DFT results

Q: What does HSE06 give for tetragonal Cd4AgAl3 (P4/mmm, No. 123)?
A: The electronic density of states near the Fermi level (within about 0.2 eV) is 0.306 states/eV per atom.

Q: What does MS2 give for D019 V3Sn ((0001)-plane biaxial strain: -1.5%, cell clamped out of plane)?
A: The electronic density of states near the Fermi level (within about 0.2 eV) is 1.116 states/eV per atom.

Task: estimate the HISS result for HfTaSeTe3 (Pm) (-2% biaxial strain in the (001) plane).
Answer: electronic density of states near the Fermi level (within about 0.2 eV) 0.365 states/eV per atom

Q: What does optB88-vdW give for rhombohedral SnSb (R3m, No. 160)?
A: The electronic density of states near the Fermi level (within about 0.2 eV) is 0.138 states/eV per atom.